DFT results

1. Sc2NiGe6 (Cmce), hydrogen interstitial defect: BEEF-vdW binding energy of one added H atom -0.61 eV, volume that one added H atom takes up 1.6 Å³, change of the cell's net moment with one H atom added 0.00 μB
2. Sc2VO5 (Cmcm): hybrid DFT (HSE06) formation energy -3.28 eV/atom
3. barite-type SrBeF4: DFT (r2SCAN) formation energy -3.92 eV/atom
4. NaNbO3 (P212121): HSE06+D3 calculated band gap 3.79 eV [lab value: NaNbO3 (Pbcm): band gap = 3.4 eV (photoconductivity)]